Simulation summary

compound & symmetry & functional & result \\
\hline
rhombohedral Zn$_2$Ga$_6$Al & R3 & r²SCAN & electronic density of states at the Fermi level N(E$_F$) 0.35 per eV per atom \\
tetragonal V$_3$CoNi$_2$ & P4/mmm & r²SCAN & unscreened plasma frequency 4.93 eV; rms Fermi velocity ⟨v_F²⟩^(1/2) 3.38 ×10⁵ m/s; resistivity–mean free path product (ρλ) 7.48 ×10⁻¹⁶ Ω m²; plasma frequency along the direction where it is lowest 3.50 eV; maximum plasma frequency 5.51 eV; ρλ along the most favorable axis 5.98 ×10⁻¹⁶ Ω m² \\
tetragonal Mn$_5$Sn$_7$ & I4mm & r²SCAN & manganese 3d occupation number per atom 5.7; Mn 3d-band center vs. E$_F$ (occupied states) -3.07 eV; tin 5s occupation number per atom 1.6; Sn 5s-band center vs. E$_F$ (occupied states) -7.44 eV; tin 5p occupation number per atom 2.8; Sn 5p-band center vs. E$_F$ (occupied states) -3.32 eV \\
trigonal GdTmAg$_2$O$_4$ & P$\bar{3}$m1 & r²SCAN & electron effective mass in the ab plane 0.87 m₀; electron effective mass along the c axis 0.39 m₀ \\
Ti4Co3 & R-3 & r²SCAN & EFG V$_{zz}$ (Co) -1.83 ×10²¹ V/m²; η$_Q$(Co) 0.26; Co quadrupolar coupling magnitude 18.6 MHz; highest zero-field quadrupole resonance frequency of the Co nuclei 3.96 MHz \\
RbK4CuAs2 & P63/mmc, hexagonal & r2SCAN+rVV10 shifted to the HSE06 gap & RI at 589 nm (polarization ⊥ c) 2.72; refractive index for 589 nm light polarised parallel to the c-axis 3.74 \\
monoclinic KAsBr$_3$ & C2/m & r2SCAN+rVV10 & m*$_{DOS}$ (electrons) 3.0 m₀; conduction-band effective DOS at 300 K 1.3e+20 cm⁻³; energy of the next conduction band above the lowest one 0.21 eV; hole effective mass 3.2 m₀; hole density-of-states effective mass 3.0 m₀; VB effective density of states at 300 K 1.3e+20 cm⁻³ \\
monoclinic ScMnZn$_{11}$ & C2/m & r²SCAN & E$_{form}$ -0.16 eV/atom \\
rhombohedral HfPd$_{12}$Cu$_6$ & R$\bar{3}$ & r²SCAN & D(E$_F$) with spin-orbit interaction 0.41 per eV per atom \\
triclinic C$_{10}$H$_6$F$_2$N$_4$ & P$\bar{1}$ & r2SCAN+rVV10 & mean atoms-in-molecules (AIM) basin volume for C 8.4 Å3; mean atoms-in-molecules (AIM) basin volume for H 5.3 Å3; mean atoms-in-molecules (AIM) basin volume for N 17.3 Å3; mean atoms-in-molecules (AIM) basin volume for F 15.1 Å3 \\
tetragonal HfPt$_7$ & I4/mmm & r²SCAN & E$_{form}$ -0.59 eV/atom \\
hexagonal ScPt$_3$Al$_2$ & P6$_3$/mmc & r²SCAN & Sc 3d contribution to N(E$_F$) in states per eV per Sc atom 0.44; Pt 5d contribution to N(E$_F$) in states per eV per Pt atom 0.11; Al 3p contribution to N(E$_F$) in states per eV per Al atom 0.18 \\